[r2SCAN meta-GGA] Sr2SiS4 (P2_1/m, no. 11): mean Bader basin volume (Sr) = 19.1 Å³, mean Bader basin volume (Si) = 5.4 Å³, mean Bader basin volume (S) = 32.2 Å³
[r2SCAN meta-GGA] Sr3YMg4 (P4/mmm, no. 123): absorption of a small sphere in water (400 to 700 nm) = 30 μm²/μm³, absorption of a small sphere in water (700 to 1350 nm) = 9.4 μm²/μm³